Simulation summary

Crystal  Case  Theory  Highest harmonic frequency [cm⁻¹]
[Mn(C2H5NO2)(OH)(H2O)4]²⁺ in aqueous solution  octahedral, quintet, ligand bound by 1 carboxyl O, protonated at amine N; ligand, in any protonation state: glycinate  B3LYP-D4/C-PCM with no outer waters  3820
[Sc(C2H5O7P2)(H2O)4] (solvent: water)  pentagonal bipyramidal, singlet, ligand bound by 3 phosphoryl O, protonated at alcohol O and phosphoryl O; ligand, in any protonation state: 1-hydroxyethane-1,1-diphosphonate  B3LYP-D4/C-PCM with no outer waters  3839
Hf(C6H5O3)(OH)5²⁻ (aq)  octahedral, singlet, ligand bound by 1 phenolic O; ligand, in any protonation state: maltolate  B3LYP-D4/C-PCM with no outer waters  3841
[MoO(SO4)(OH)(H2O)3] (solvent: water)  distorted octahedral, doublet, ligand bound by 1 sulfuryl O; ligand, in any protonation state: sulfate  B3LYP-D4/C-PCM with no outer waters  3798